Simulation summary

Task: estimate the r²SCAN-D4//PBE0-D3(BJ) result for the gas-phase reaction InBr3(OMe2) → InBr3 + Me2O (remark: this method missed its lab check).
Answer: bond dissociation enthalpy at 298 K 87.9 kJ/mol

Q: What does r²SCAN + T-matrix and Boltzmann transport give for Zn_i in diamond (C) (charge -1, 1 unpaired electron, no free-carrier scattering, 1e20 defects/cm³) (remark: this method missed its lab check on dopants that give free carriers; leaves out scattering by the defect's spin or reorientation)?
A: The reduction of the lattice thermal conductivity at 300 K is 81 % and the added thermal resistivity at 300 K is 1.8 m K/kW.

Q: What does r²SCAN give for N on O's site next to a vacancy of O in alpha-Al2O3 (R-3c) (charge -1, C1 symmetry, atom: the defect's N, with 4 Al as neighbours)?
A: The on-site force constant (stiffest axis, with all other atoms held) is 37.1 eV/Å², the on-site force constant (middle axis, with all other atoms held) is 28.0 eV/Å² and the on-site force constant (softest axis, with all other atoms held) is 16.3 eV/Å².

Task: estimate the G₀W₀@r²SCAN + r²SCAN relaxation energies result for Pd_La in A-type La2O3 (remark: less sure for a partly filled d or f shell; r2SCAN misplaces the host's 4f levels; the host's gap may be too narrow; not converged with the cell's size; not checked against measurements).
Answer: transition level above valence band (+1/-1) 1.41 eV and transition level above valence band (-1/-3) 3.33 eV

Task: estimate the PBE0-D3(BJ) result for gaseous PH2(tBu).
Answer: dipole moment 1.31 D, HOMO energy -7.04 eV, theoretical HOMO-LUMO gap 6.76 eV, zero-point energy 365.6 kJ/mol, standard entropy at 298 K 341 J/(mol K) and harmonic wavenumber of the strongest infrared band 3105 cm-1

Task: estimate the HSE result for O vacancy in the vicinity of the a-InGaZnO4/a-SiO2 interface (model no. 2) (0.5 Å into the amorphous SiO2 from interface 2) (remark: one site in one model; shallow levels aren't counted; includes a wider rearrangement of the stack).
Answer: stable charge with the Fermi level at the VBM of amorphous InGaZnO4 2 e and stable charge with the Fermi level at the CBM of amorphous InGaZnO4 0.00 e

Task: estimate the r²SCAN+rVV10 result for Al_1 on Cu(111).
Answer: distance to the nearest Cu atom (at its lowest site) 2.41 Å, height above the clean surface's outermost atom (at its lowest site) 1.88 Å, Bader charge (at its lowest site) 0.88 e, magnitude of its Hirshfeld spin moment (at its lowest site) 0.00 μB and energy in the hcp hollow less that in the fcc hollow 0.024 eV

Q: What does PBEsol + Boltzmann transport with a constant relaxation time give for parkerite-type Rh3Bi2S2 (r2SCAN structure, axes c < b < a) (remark: the same calculation in r2SCAN missed its lab check on Hall coefficients for a constant mean free path; a component's sign depends on the scattering that is assumed; so anisotropic that a polycrystal's value can lie far from the mean)?
A: The ordinary weak-field Hall coefficient at 295 K (negative if electron-like) (averaged over directions) is -1.65 ×10⁻¹⁰ m³/C.

Task: estimate the r²SCAN result for Cr_W in W (remark: the same calculation in PBEsol missed its lab check).
Answer: isotropic principal value of the elastic dipole (positive if it expands the crystal) -7.6 eV

Task: estimate the transition-state theory on r²SCAN+rVV10 result for the reaction MoO2Cl2 → MoO2Cl* + Cl* at a full inhibitor layer of butanal (bound by butanal → C4H7O* + ½ H2; 3.8 per nm²), less one molecule per cell, on clean (0001) facet of Ru (1.57 nm² cell, gas at 10 Pa) (remark: not checked against measurements; the inhibitors move aside, over an unknown barrier; with estimated vibrations).
Answer: log10 of the forward rate per site in s⁻¹, ignoring the reverse reaction (400 °C) 4.2

Q: What does r²SCAN-D4//ωB97X-D3(BJ) give for the process SeOF(g) + e⁻ → SeF(g) + O⁺(g) + 2e⁻ (remark: not checked against measurements)?
A: The thermochemical threshold energy at 0 K is 18.31 eV.

Q: What does r²SCAN+rVV10//rev-vdW-DF2 give for the elementary step SiI2N(CH3)2* + * → N(CH3)2* + SiI2* on tetragonal MoSi2(112) with Si termination (remark: the same calculation in rev-vdW-DF2 missed its lab check)?
A: The activation barrier from the adsorbed reactant is 0.30 eV.

Q: What does TASK give for H interstitial near the o-Hf0.5Zr0.5O2(100)/a-SiO2 interface (4.1 Å into the orthorhombic Hf0.5Zr0.5O2 from interface 2, bonded to 1 O at charge +1, bonded to 1 Hf + 2 Zr at charge -1) (remark: one site in one model; one charge is only metastable; the H stays a proton, with its electrons on the stack's own atoms; its depth differs with its charge; the same calculation in HSE06 missed its lab check)?
A: The transition level above valence band of orthorhombic Hf0.5Zr0.5O2 (+1/0) is 5.49 eV.

Task: estimate the r²SCAN+rVV10 result for the reaction SiH2(g) → SiH2* (addition to dangling bonds; the Si atom bridges the two sites) at the two atoms of one dimer (bare Ge and bare Ge) on otherwise H-terminated Ge(001)-(2×1) (2.56 nm² cell) (remark: a structure isn't fully relaxed).
Answer: zero-point correction to the reaction energy (from the separated reactants to the product) 0.15 eV

Task: estimate the r²SCAN result for Al on Zr's site next to interstitial H in monoclinic ZrO2 (P21/c) (charge -2, atom: O with 1 Al at 1.87 Å and 3 Zr at 2.19 to 2.31 Å, 1.9 Å from the defect).
Answer: Bader charge of O (ground state) -1.43 e and change in the Bader charge of O (from the perfect crystal) -0.07 e

Q: What does LDA on r²SCAN+rVV10 geometries give for a ferroelectric Pca2_1 Hf0.5Zr0.5O2(001) film sandwiched between Ti-terminated TiN(111) electrodes under short-circuit conditions (8 cation planes thick, ordered alloy, rock-salt TiN strained to fit the film, abrupt single-domain model, polarization counted from cubic fluorite, with 1/6 O removed for each outermost cation at its top interface, at the top electrode) (remark: the same calculation in r2SCAN+rVV10 missed its lab check; a band edge is near the Fermi level in r2SCAN+rVV10, so carriers may spill into the film; includes any change in the interface's bonding)?
A: The change in the electron barrier on polarization switching (pointing away from the electrode minus toward it) is 0.38 eV.

Task: estimate the LC-ωPBE-D3(BJ)/SMD//B3LYP-D4 result for the aqueous-phase reaction between HF and Si(OH)3(OSiF2(OH)) producing SiF3(OH) and Si(OH)4 (undissociated molecules at 1 mol/L in pure water, no explicit solvent) (remark: checked against only a few measurements; the continuum hydrates HF too weakly).
Answer: Gibbs energy of reaction at 25 °C -18.8 kJ/mol

Task: estimate the ωB97M-V//PBE0-D3(BJ) result for the gas-phase reaction Ta(NtBu)(NEt2)3 + HF → Ta(NtBu)F(NEt2)2 + HNEt2 (remark: not checked against measurements; the reactants first form a complex; the barrier from the reactants' complex may be much higher).
Answer: activation enthalpy at 298 K (one step, from separated reactants) -33.3 kJ/mol, Gibbs energy of activation at 298 K and 1 bar (one step, from separated reactants) 14 kJ/mol, Gibbs energy of activation at 500 K and 1 bar (one step, from separated reactants) 46 kJ/mol and Gibbs energy of activation at 700 K and 1 bar (one step, from separated reactants) 78 kJ/mol

Q: What does HSE06 on r²SCAN geometries give for an O atom (bonded to 1 In and 3 Ga; 3.75 Å from the defect) at interstitial H (charge -1; as H on metal; nearest metals Zn at 1.7 Å, Zn at 2.1 Å, Ga at 2.5 Å, In at 3.2 Å and Zn at 3.4 Å) in amorphous InGaZnO_x (In/Ga/Zn molar ratio 1/3/2) (remark: such values missed their lab check; a learned potential made the glass; usually not the lowest form at this charge)?
A: The quadrupole coupling C_Q of ¹⁷O is 3.10 MHz.

Q: What does HSE give for V_In in InP (charge 0, spin 1/2, about Cs symmetry, nucleus: P with 4 In at 2.54 to 2.60 Å, 2.6 Å from the atom with the most spin, mean of 2 alike) (remark: a lower, rearranged state exists; the state is in doubt; the isotropic part lacks core polarization)?
A: The isotropic ³¹P hyperfine coupling a is 172 MHz and the axial ³¹P hyperfine coupling b (A∥ = a + 2b) is 16.5 MHz.

Task: estimate the transition-state theory on r²SCAN+rVV10 result for a lone molybdenum adatom at a close-packed step on Mo(110) whose edge has antimony in every second site (remark: this method missed its lab check on barriers; the adatom is metastable, as it's lower once it enters or rearranges the surface; the slab's magnetism may be an artefact; the added element's arrangement is assumed; the prefactor is assumed, and may be tenfold off).
Answer: rate per path of descending the step by exchange (25 °C) 1.4e-12 s⁻¹, rate per path of descending the step by exchange (100 °C) 9.9e-08 s⁻¹, rate per path of descending the step by exchange (250 °C) 0.034 s⁻¹ and rate per path of descending the step by exchange (400 °C) 40 s⁻¹

Task: estimate the HISS result for missing oxygen atom in amorphous In-Ga-Zn oxide with In, Ga and Zn in the atomic ratio 3:2:1 (174-atom sample no. 1) (remark: a learned potential made the glass; not checked against measurements).
Answer: transition level below conduction band (+2/0, between each charge's most stable site) 0.05 eV

Task: estimate the rev-vdW-DF2 result for an ordered monolayer of the thiol C4H10S (R-SH → RS* + ½ H2, R = butyl) on clean Au(111) single-crystal surface (3.92 molecules per nm², 2 per cell) (remark: this kind of calculation missed its lab check; without the metal adatoms that real thiolates bind; such tilts were far too large; without the herringbone reconstruction).
Answer: mean tilt of the tails from the surface normal 45 degrees

Task: estimate the r²SCAN with half a core hole result for an O atom (neighbours Ga at 1.92 Å (which has 5 O), In at 2.08 Å (6 O), In at 2.11 Å (6 O)) in amorphous InGaZnO_x (In/Ga/Zn molar ratio 2/1/1) (defect-free, quenched sample 4, 1 eV broadening, energy scale calibrated to ZnO's measured peak) (remark: such values missed their lab check; a learned potential made the glass).
Answer: onset of the O K-edge absorption (where the cross-section reaches 0.25 Mb) 531.28 eV, centroid of the O K-edge absorption (over 528 to 548 eV) 538.95 eV, peak energy of the O K-edge absorption (1st of 4 peaks) 533.2 eV, peak energy of the O K-edge absorption (2nd of 4 peaks) 534.5 eV, peak energy of the O K-edge absorption (3rd of 4 peaks) 540.1 eV and peak energy of the O K-edge absorption (4th of 4 peaks) 544.5 eV